{"compound": "Bi2O3", "space_group": "P-3m1", "system": "element: O", "method": "r²SCAN, with a core hole", "mean EB(O 1s) with the core hole included [eV]": 528.30, "range of O 1s core-level binding energies across sites [eV]": 1.00}
{"compound": "monoclinic AlLaSiS₅", "space_group": "P2₁/c, No. 14", "method": "r²SCAN+rVV10", "volume per atom [Å^3/atom]": 23.4}
{"compound": "hexagonal Ni₅Sr", "space_group": "P6/mmm, No. 191", "method": "r2SCAN", "K0 [GPa]": 126}
{"compound": "tetragonal MnTh₂YC₃", "space_group": "P4/mmm, No. 123", "system": "(101) surface", "method": "r2SCAN", "specific surface energy [J m-2]": 1.39}
{"compound": "Ba8CeSnIr4O24", "space_group": "R-3m", "method": "HSE06", "calculated energy band gap [eV]": 2.06}
{"compound": "trigonal TiAlN", "space_group": "P3m1, No. 156", "method": "r2SCAN", "calculated energy band gap [eV]": 0.00}
{"compound": "cubic Cu₃Ni", "space_group": "Pm3̄m, No. 221", "method": "r2SCAN", "total magnetic moment per atom [μ_B/atom]": 0.00}
{"compound": "rhombohedral MgSb₄Te₄", "space_group": "R3̄m, No. 166", "method": "HSE06 with spin-orbit coupling", "HSE06 separation of the Weyl nodes closest to the Fermi level [Å⁻¹]": 0.00, "log₁₀(ne/cm⁻³) at 300 K from HSE06": 18.3}
{"compound": "orthorhombic Pd₄MnB", "space_group": "Cmmm, No. 65", "method": "r2SCAN", "K0 [GPa]": 149}
{"compound": "cubic Ni₂TiMg", "space_group": "Fm3̄m, No. 225", "method": "r2SCAN", "K0 [GPa]": 140}
{"compound": "Pt2CrO7", "space_group": "P-1", "method": "r²SCAN+rVV10", "ΔEf [eV per atom]": -1.04}
{"compound": "Hf6O12(O2)", "space_group": "P-1", "method": "r²SCAN+rVV10", "volume per atom [Å^3/atom]": 12.0}
{"compound": "orthorhombic VMg₃O₄", "space_group": "Cmmm, No. 65", "method": "HSE06", "ΔEf [eV per atom]": -2.72}
{"compound": "Ga3WN5", "space_group": "P21", "method": "r2SCAN", "ΔEf [eV per atom]": -0.46}
{"compound": "triclinic HfScY₂La₃BaO₁₂", "space_group": "P1, No. 1", "method": "r2SCAN", "ΔEf [eV per atom]": -3.73}
{"compound": "tetragonal NiAcO₂", "space_group": "P4/mmm, No. 123", "method": "r2SCAN", "total magnetic moment per atom [μ_B/atom]": 0.00}
{"compound": "monoclinic Ti₂Co₃YN₄", "space_group": "C2/m, No. 12", "method": "r2SCAN", "ΔEf [eV per atom]": -1.09}
{"compound": "Ga2RuO6", "space_group": "Pbcn", "method": "HSE06", "remark": "the magnetic order is undecided", "largest atom-resolved magnetic moment [μB]": 0.98, "saturation magnetization [T]": 0.00}
{"compound": "SrLaFeWO6", "space_group": "P21/m", "method": "r²SCAN+U", "K0 [GPa]": 141}
{"compound": "tetragonal Mn₂YB₂", "space_group": "I4/mmm, No. 139", "method": "r2SCAN", "ΔEf [eV per atom]": -0.38}
{"compound": "trigonal Mg₄Y₂C₃Se", "space_group": "P3̄m1, No. 164", "method": "r²SCAN+rVV10", "volume per atom [Å^3/atom]": 15.9}
{"compound": "trigonal TiGa₅O₄", "space_group": "P3̄m1, No. 164", "method": "r2SCAN", "remark": "the magnetic order is undecided", "total magnetic moment per atom [μ_B/atom]": 0.00}
{"compound": "tetragonal Mn₂MgLiGe₂", "space_group": "P4mm, No. 99", "method": "r2SCAN", "G-modulus [GPa]": 35, "modulus of elasticity [GPa]": 86}
{"compound": "Heusler SnTiFe₂", "method": "r2SCAN", "ΔEf [eV per atom]": -0.12}